Calculated properties

With LAK on r²SCAN geometries, we obtain for a Ga atom (bonded to 5 O; 2.84 Å from the defect) at an O vacancy holding one H (charge +1; as H on metal; the missing O was bonded to 2 In and 2 Ga; nearest metals In at 1.9 Å, Ga at 2.0 Å, In at 2.1 Å, Ga at 2.9 Å and Ga at 3.6 Å) in indium gallium oxide (amorphous, 2 In per 1 Ga) (remark: such values missed their lab check; a learned potential made the glass; includes a lasting rearrangement of the glass; the sign means little, as η is near 1) a quadrupole coupling C_Q of ⁷¹Ga of -18.1 MHz.
With RPBE, we obtain for Bi at the Σ13 (431) symmetric tilt grain boundary about [-111] in fcc Cu (solute coverage of one atom per 0.98 nm²) (remark: only its sign in r2SCAN was checked against measurements) a Rice-Wang change in the work of separation per solute atom (negative if embrittling) (solute left where the cleavage finds it) of -0.82 eV.
With r2SCAN meta-GGA, we obtain for a single O atom inserted into amorphous Ta50Si20N30 (single cell, lowest-energy site, Ta neighbors at 2.09, 2.11, 2.15 and 2.20 Å) (remark: a most stable site has a host atom moved to another place, and a lower one may have been missed; a learned potential made the glass) a Bader charge of O of -1.32 e, a rough partial volume of O of 1.3 Å³ and a largest displacement of a host atom (one of N) of 4.55 Å.
With ωB97M-V/SMD//B3LYP-D4, we obtain for the third transition state in the aqueous cleavage of the Si-O bond of Si(OH)3-OSi(NH2)3 (a cluster model of silicon oxynitride) by water (helped by H3PO4) (3 further explicit waters, etchant at 1 mol/L, associative path; at this point: Si-O breaks) a Si-O Wiberg bond order (bond to the leaving group) of 0.19, an intrinsic atomic orbital charge on the central Si of 1.92 e and an intrinsic atomic orbital charge on the leaving O of -0.87 e.
Calculations on Y-O bond breaking by aqueous HF/H3O⁺ etchant in the Y(OH)2(H2O)-OSi(OH)3 cluster model of Y silicate (microsolvated by 3 additional H2O, c(preassociated etchant) = 1 mol/L, entering ligand first adds to the metal center) with r²SCAN-D4/SMD//B3LYP-D4 (remark: this method missed its lab check; the change with temperature is unreliable; the metal has fewer neighbors than in many solids, so may react far more easily than its film; the metal may hold too few waters; ωB97M-V's barriers on metals are below measured ones; forms with a further bridge, which can be much lower, were left out) yield a log10 of the Eyring rate per bond in s⁻¹ (80 °C, 1 mol/L of preassociated etchant) of 6.4.
Calculations on an As vacancy near the interface of pseudomorphic Al0.25Ga0.75As on GaAs(001) (3.5 Å into the GaAs from interface 1, at a site bonded to 4 Ga) with HSE06 hybrid DFT (remark: one site in one model) yield a net spin moment (charge state 0) of 1 μB, a shortest distance across the vacancy, Ga-Ga (charge state 0) of 2.89 Å and a largest Hirshfeld spin of one atom, on Ga (charge state 0) of 0.31 μB.
Calculations on a surface Ta atom (bonded to 10 Ta, and to N of the adsorbate; level with the adsorbate-free surface's top heavy atom; one of 2 alike) beside reacted NO (split into N (on Ta) and O (on Ta)) on clean Ta(110) surface (adsorbed at an areal density of 0.81/nm²) with r²SCAN ΔSCF on r²SCAN+rVV10 geometries (remark: other products may be lower) yield a core-level Ta 4f7/2 binding energy (from the Fermi level, calibrated to one measured line) of 22.26 eV, a core-level Ta 4f7/2 binding-energy shift (relative to the substrate's own line) of 0.69 eV, an initial-state part of the Ta 4f7/2 shift (relative to the substrate's own line) of 0.82 eV and a final-state (screening) part of the Ta 4f7/2 shift (relative to the substrate's own line) of -0.13 eV.
Calculations on a nickel substitutional on zinc (NiZn) in wurtzite zinc oxide (P6_3mc) (charge 0, spin 1, about Cs symmetry, nucleus: O with 4 Zn at 1.97 to 1.98 Å, 4.97 Å from the atom with the most spin, mean of 2 alike) with HSE06 hybrid DFT yield a principal ¹⁷O hyperfine value (smallest in size) of -0.37 MHz, a principal ¹⁷O hyperfine value (middle in size) of -0.38 MHz, a principal ¹⁷O hyperfine value (largest in size) of -0.99 MHz and a core-polarization part of the isotropic ¹⁷O hyperfine coupling of 0.10 MHz.
Calculations on surface decomposition of CH3NH2* to CH3NH* + H* on the Si termination of Mo5Si3(110) with rev-vdW-DF2 (remark: not checked against measurements) yield a reaction energy (each species adsorbed separately) of -0.89 eV.
With HISS, we obtain for an iron substitutional on gallium next to a tin substitutional on gallium (FeGa–SnGa) in wurtzite gallium nitride (N↑ − N↓ equivalent to 5 μB at q = +1 and 4 μB at q = 0, higher-lying local minimum at q = 0) (remark: this method missed its lab check) a transition level above valence band (+1/0) of 2.29 eV and a transition level below conduction band (+1/0) of 1.77 eV.
With PBEsol on HSE06 geometries, we obtain for C on O's site next to Zr on Hf's site in HfO2 (Pca21) (charge +1, spin 1/2, on the O site with 4 Hf at a mean 2.18 Å, about C1 symmetry, nucleus: Hf with 7 O at 2.03 to 2.25 Å, 4.51 Å from the atom with the most spin) (remark: the electron may be partly the host's own; the isotropic part lacks core polarization) an isotropic ¹⁷⁷Hf hyperfine coupling a of 13.1 MHz and an axial ¹⁷⁷Hf hyperfine coupling b (A∥ = a + 2b) of 1.22 MHz.
With HSE06 ΔSCF, we obtain for an added N atom (bonded to 3 Al at 1.85 to 1.91 Å and 1 Zn at 2.04 Å; 2.4 Å into the amorphous Al2O3 from the interface) at an O vacancy with 2 N in place of 2 O beside it (charge 0; 1.3 Å into the amorphous Al2O3 from the interface) in a stack of amorphous Al2O3 on amorphous InGaZn4O7 (remark: atoms' shifts narrowly missed their lab check; one small model of the interface; includes a wider rearrangement of the stack; atoms move off their sites) a core-level N 1s binding energy (on a scale that puts the mean O 1s line of the amorphous Al2O3 at 531 eV, calibrated to one measured line of each element) of 395.60 eV.
With r²SCAN+rVV10, we obtain for the reaction Si-O + HCl → Si-Cl + H-O of one molecule with one Si-O bond in amorphous Hf2Si2O5N2 (at one 1.6 Å bond picked for a low transition state and for a low product, with the attacked Si bonded to 3 O and 1 N, and the leaving O to 1 Si and 1 Hf at an angle of 137° to the bond, with the molecule beside it, before it reacts) (remark: a learned potential made the glass) a distance from the attacked Si to the leaving O of 1.60 Å, a distance from the attacked Si to the molecule's Cl of 3.12 Å, a distance from the molecule's Cl to the transferred H of 1.30 Å and a distance from the leaving O to the transferred H of 2.79 Å.
With rev-vdW-DF2, we obtain for the band of the bend of GeH bonded to Ge and two Si (2 modes per cell) at the reacting site after the step Si-H* + HfCl4 → Si-HfCl3* + HCl on H/Si0.5Ge0.5(100)-(2×1) with two H per dimer (one on each atom) (supercell cross-section 1.2 nm²) (remark: not checked against measurements; one random arrangement of the alloy; the product may have lower forms) an infrared intensity (per cell, field normal to the surface) of 0.5 km/mol.
Calculations on nitrogen in an interstitial position (N_i) in zincblende gallium arsenide (F-43m) (q = -1) with r²SCAN + T-matrix (remark: not checked against measurements; the defect's scattering is probably a little low; a charged defect's resonance can depend on the cell's size; rough, as an atom is too loosely held to be harmonic) yield a lowest resonant phonon-scattering frequency (sharp or broad, from the scattering phase shifts) of 1.4 THz.
Calculations on an O atom (neighbours Ga at 1.91 Å (which has 5 O), Zn at 2.01 Å (4 O), Zn at 2.03 Å (4 O), Zn at 2.19 Å (5 O)) in amorphous InGaZnO4 of low density (5.53 g/cm³) (defect-free, quenched sample 5, 1 eV broadening, energy scale calibrated to ZnO's measured peak) with LAK with a full core hole on r²SCAN geometries (remark: not checked against measurements; a learned potential made the glass) yield a peak cross-section of the O K-edge absorption (1st of 5 peaks) of 1.12 Mb, a peak cross-section of the O K-edge absorption (2nd of 5 peaks) of 0.93 Mb, a peak cross-section of the O K-edge absorption (3rd of 5 peaks) of 0.51 Mb, a peak cross-section of the O K-edge absorption (4th of 5 peaks) of 0.39 Mb and a peak cross-section of the O K-edge absorption (5th of 5 peaks) of 0.39 Mb.
Calculations on the dissociation of adsorbed Al(CH3)3 into adsorbed Al(CH3)2 and CH3 on the Al/Sc-terminated Al3Sc(111) surface bearing 4.3 N(CH3)2 per nm² (cell cross-section 1.16 nm^2) with harmonic transition-state theory on r²SCAN+rVV10//rev-vdW-DF2 (remark: the same calculation in rev-vdW-DF2 missed its lab check on clean surfaces' barriers; the saddle has no imaginary mode on a rigid slab; the layer rearranges into a higher form than its reference, and a lower one may exist; the barrier may be too low, as DFT didn't follow the whole path) yield a log10 of the backward rate constant in s⁻¹ (300 °C, per site at unit coverages) of 1.2 and a log10 of the reaction probability per collision from the gas (300 °C, if the layer doesn't block it) of -10.0.
With r2SCAN meta-GGA, we obtain for a platinum substitutional on molybdenum (PtMo) in MoP (molybdenum phosphide) (P-6m2) (Δμ_i ≤ 0 and vacancy E_f ≥ 0 as the only bounds on the rich limits, no limits from other compounds) (remark: not checked against measurements) a solution energy (Mo-rich, Pt from bulk Pt) of 2.14 eV and a solution energy (P-rich, Pt from bulk Pt) of 0.72 eV.
Calculations on a superlattice of alternating rutile TiO2 and GeO2 layers in the (101) orientation (P21/c phase, 2/2 stacking of cation planes, no applied stress, in the undistorted rutile frame) with PBEsol on r²SCAN+rVV10 geometries (remark: not checked against measurements) yield a mean Born effective charge of O along a of -2.47 e, a mean Born effective charge of O along b of -2.54 e and a mean Born effective charge of O along c of -2.82 e.
With ωB97M-V/SMD//B3LYP-D4, we obtain for the reaction in which HO2⁻ in water oxidizes the silicon–silicon bond of the Si model cluster Si(SiH3)(OH)2-SiH3 (1 extra explicit H2O, 1 M etchant, multistep oxidation) (remark: this method missed its lab check; no saddle was found, so a constrained structure stands in for it; with so few waters the separated reactants lie too high, so the etchant seems too reactive) a Gibbs energy of the first transition state relative to the separated reactants (Si-O forms, 25 °C) of 12.1 kJ/mol.
Calculations on GaSb (F-43m) with Ge on 3.12% of the Sb sites (5.5×10²⁰ cm⁻³) (periodic array of neutral dopants, at the undoped r2SCAN+rVV10 lattice) with r2SCAN meta-GGA (remark: not checked against measurements) yield a change from spin-orbit coupling in the Fermi level's depth in the band (undoped host with as many holes in rigid bands) of 0.173 eV.
Calculations on an O atom (bonded to 3 In and 1 Zn; 2.82 Å from the defect) at an O vacancy holding one H (charge +1; as H on metal; the missing O was bonded to 3 In and 1 Ga; nearest metals Ga at 1.9 Å, In at 2.2 Å, In at 2.3 Å, In at 2.7 Å and Zn at 3.0 Å) in amorphous mixed oxide of indium, gallium and zinc in the atomic proportions 3:1:2 with r2SCAN meta-GGA (remark: such values missed their lab check; a learned potential made the glass) yield a quadrupole coupling C_Q of ¹⁷O of -2.34 MHz and a field-gradient asymmetry η of 0.73.
With PBEsol ΔSCF on r²SCAN+rVV10 geometries, we obtain for a surface Rh atom (bonded to 9 Rh, and to N of the adsorbate; 0.1 Å above the adsorbate-free surface's top heavy atom) beside intact adsorbed HNEtMe on clean Rh(111) surface (adsorbed at an areal density of 1.01/nm²) (remark: its lab check passed, but had no case like this) a core-level Rh 3d5/2 binding energy (from the Fermi level, calibrated to one measured line) of 307.11 eV and a core-level Rh 3d5/2 binding-energy shift (relative to the substrate's own line) of -0.11 eV.
With binary-encounter-Bethe (BEB) theory on G0W0 levels//ωB97X-D3(BJ), we obtain for gaseous Hf(OMe)4(thf) (name: tetramethoxo(tetrahydrofuran)hafnium) (remark: not checked against measurements) a peak total electron-impact ionization cross section of 37.7 Å² and an electron energy at the peak of the ionization cross section of 80 eV.
Calculations on interstitial Mo in Zn2SnO4 (P4122) with HSE06 hybrid DFT (remark: a lower state may be missing; the guest may have taken a host atom's site; this method missed its lab check on levels) yield an emission width at 300 K (hole capture at charge +3) of 0.67 eV.
With r2SCAN meta-GGA, we obtain for a Ga atom (bonded to 5 O at 1.85 to 2.04 Å) in Ga2O3 in the amorphous state (sample 6, generated by quenching, no defect introduced) (remark: such values missed their lab check; a learned potential made the glass; the sign means little, as η is near 1) a quadrupole coupling C_Q of ⁷¹Ga of -31.2 MHz and a field-gradient asymmetry η of 0.92.
Calculations on Sc-doped wurtzite ZnO with Sc on 8.33% of cation sites and charge-compensating vacancies on 4.17% of cation sites (0 GPa, one Zn42Sc4O48 quasirandom supercell, lowest of the unconstrained ferroelectric switching paths found, 48 formula units) with DFT (PBEsol) (remark: not checked against measurements) yield a switching barrier of 38.0 meV per formula unit.
With r2SCAN meta-GGA, we obtain for an extra Ag atom in amorphous In2O3 (charge +2, mean over cells) (remark: a learned potential made the glass) a Bader charge of Ag (at the start of migration) of 0.86 e, a net spin moment (at the start of migration) of 1 μB, a distance from Ag to its nearest atom (at the start of migration) of 2.14 Å and a strain energy of the glass (at the start of migration) of 2.46 eV.
With DFT (PBEsol), we obtain for the band of the antisymmetric N-H stretch of weakly hydrogen-bonded NH2 bonded to N (one mode per cell) at the reacting site after the step O-MoCl4* + N2H4 → O-MoCl3(NHNH2)* + HCl (earlier: MoCl5 binds at O-H and loses Cl as HCl) on α-cristobalite SiO2(101) with 4.9 single silanols per nm² (1.6 nm² cell) (remark: not checked against measurements; the product may have lower forms) an infrared intensity (per cell, field normal to the surface) of 1.3 km/mol.
With r²SCAN+rVV10, we obtain for cation–anion codoped Pca2₁ Hf0.5Zr0.5O2 (Sc on 6.25% of cation sites, H on 3.12% of anion sites) (0 GPa, one Hf15Zr15Sc2O62H2 quasirandom supercell, lowest of the unconstrained ferroelectric switching paths found, 32 formula units) a volume per cation site (at the transition state) of 33.15 Å³ and a calculated band gap (at the transition state) of 4.49 eV.
Calculations on the reaction MoH2Cp2* → MoHCp2* + H* on Si-terminated tetragonal MoSi2(112) precovered with 6.1 Cl per nm² (cell cross-section 1.65 nm^2) with RPBE//rev-vdW-DF2 (remark: the surface itself rearranges; includes a transfer of charge that depends on the cell, and is probably overstated; the layer rearranges into a higher form than its reference, and a lower one may exist; the search may have missed a lower arrangement of the layer; may include a further rebuilding of the surface; getting through the layer probably has a higher barrier) yield an activation barrier from the adsorbed reactant of 2.26 eV.
Calculations on the reaction NiCp2(g) + 20 H2O(g) → Ni(s) + 10 CO2(g) + 25 H2(g) with CCSD(T) with measured sublimation enthalpies yield a reaction enthalpy at 298 K of 7.02 eV.